DFT results

[PET-OMat-S (machine-learned potential)] Mg4ZnSe5 [I-4m2, #119]: formation energy = -1.14 eV per atom
[LDA] Co2Cu5 [Immm, #71] (remark: doubtful: it includes the strain energy of another functional's geometry): formation energy = 0.19 eV per atom
[SevenNet-l3i5 (machine-learned potential)] AcLaTl2Te4 [P2/m, #10]: formation energy = -1.17 eV per atom
[LDA] CsRb3Pd2H4 [Amm2]: formation energy = -0.30 eV per atom
[r²SCAN] Hf2ZrN [Pnna, #52]: formation energy = -1.04 eV per atom
[r²SCAN] LiMgCu12Al2 [Imm2, #44]: formation energy = -0.13 eV per atom
[PBEsol] SrZnOTe [Cmc21]: formation energy = -1.60 eV per atom
[mBEEF] InSnSe3 [P-31m], sheet, 1 layer (remark: doubtful: it includes the strain energy of another functional's geometry): formation energy = -0.36 eV per atom
[BEEF-vdW] MgCu2O3 [Pmmn] (remark: doubtful: it includes the strain energy of another functional's geometry): formation energy = -1.28 eV per atom
[PBEsol] LaTaN2O [P21/m]: formation energy = -1.98 eV per atom
[PET-MAD-S 1.6 (machine-learned potential)] Lu2In4C3At6 [C2/m, #12] (remark: doubtful: it includes the strain energy of another functional's geometry): formation energy = -0.20 eV per atom
[PBEsol] Ca2BiSb [R3m, #160]: formation energy = -0.79 eV per atom